DFT results

crystal; symmetry; case; method; result
W2MoCo3; Pmm2, #25; (010)-plane biaxial strain: -1.2%; HISS; "E_strained − E_unstrained 4.255 meV/atom; mean in-plane stress (negative in compression) -4.575 GPa"
B19 MoPt; -; [100] axis strained uniaxially by -0.5%; PET-MAD-S 1.6 (machine-learned potential); atomic volume 15.1 A^3/atom
FeCoNi4; Pmmm, #47; -; MACE-MPA-0 (machine-learned potential); "VRH shear modulus G 98.56 GPa; isotropic Young's modulus in the Voigt–Reuss–Hill (VRH) scheme 254.2 GPa; Poisson's ratio (Voigt–Reuss–Hill average) 0.290; longitudinal sound speed in the polycrystalline material 6.191 km/s; transverse wave speed c_T in a polycrystalline solid 3.368 km/s; Debye temperature from elastic wave velocities 500.9 K"
Ti4Ru5Al; P4/mmm; -; PET-OMat-S (machine-learned potential); atomic volume 14.4 A^3/atom